PET-OMat-S (machine-learned potential) run on CoPt4 (space group R-3m) finished: elastic modulus C44 = 45.58 GPa, Voigt-Reuss-Hill Poisson ratio ν_VRH = 0.360, vL (polycrystal) = 4.048 km/s, transverse elastic wave velocity in the polycrystal = 1.891 km/s, elastic-constant Debye temperature TD = 258.0 K
DFT-PBEsol run on Mg2C3 (space group C2/m), (100) surface, 9.3 Å film finished: ionisation energy = 4.13 eV
LDA (VWN) run on hexagonal Hf4GaGeC2 (space group P-6m2), Cl_{C} defect, substitution level 1/8 finished: N(E) within ~0.4 eV of EF = 0.361 states/eV per atom
DFT-PBEsol run on Zr4GeC2As, (11-20) film, about 8 Å thick finished: vacuum work function = 3.57 eV
DFT-PBEsol run on Zn2Al7 (space group P-31m), (10-10) surface, 4.2 Å film finished: N(E) within ~0.2 eV of EF = 0.450 states/eV per atom
HISS run on orthorhombic BaCuSnSb (space group Cmcm) finished: N(E) within ~0.2 eV of EF = 0.293 states/eV per atom
EAM (force field) run on cubic NiAl12 (space group Im-3), (001)-oriented surface, slab thickness = 7.5 Å finished: specific surface energy = 1.16 J m-2
mBEEF run on rhombohedral Pt7Ag6 (space group R-3m), (10-11)-oriented surface, slab thickness = 13.5 Å (remark: doubtful: it includes the strain energy of another functional's geometry) finished: specific surface energy = 1.26 J m-2
DFT-r2SCAN run on triclinic VO2 (space group P-1), (100)-oriented surface, slab thickness = 9.2 Å finished: conduction band minimum below the vacuum level = 6.01 eV
DFT-PBEsol run on tetragonal MgNi2AuN (space group P4/mmm), Cd_{Mg} defect, substitution level 1/6 finished: N(E) within ~0.4 eV of EF = 0.669 states/eV per atom
DFT-HSE06 run on hexagonal CaNbB4 (space group P6/mmm), (11-20)-oriented surface, slab thickness = 7.7 Å finished: vacuum work function = 3.49 eV
MS0 run on monoclinic Sr2O5I (space group C2) (remark: doubtful: it includes the strain energy of another functional's geometry) finished: formation energy from the elements = -1.88 eV atom⁻¹